Simulation summary

a shorted capacitor of tetragonal (P4mm) PbTiO3 (001) between SrO-ended SrRuO3(001) electrodes (21 cation planes thick, ending in TiO2, cubic perovskite SrRuO3 strained to fit the film, abrupt single-domain model, planes counted from the interface that the polarization points away from) was studied in r2SCAN+rVV10 (remark: not checked against measurements), where its density of states at the Fermi level in cation plane 19 equals 0.029 per eV per cation, its density of states at the Fermi level in cation plane 20 equals 0.0022 per eV per cation and its density of states at the Fermi level in cation plane 21 equals 0.049 per eV per cation.
Within r2SCAN+rVV10, a shorted BaTiO₃ FeCAP (P4mm phase, (001) orientation) with RuO₂-terminated SrRuO₃(001) on both sides (21 cation planes thick, ending in BaO, cubic perovskite SrRuO3 strained to fit the film, abrupt single-domain model, planes counted from the interface that the polarization points away from) (remark: not checked against measurements) is found to have a density of states at the Fermi level in cation plane 19 of 0.00085 per eV per cation, a density of states at the Fermi level in cation plane 20 of 0.052 per eV per cation and a density of states at the Fermi level in cation plane 21 of 0.025 per eV per cation.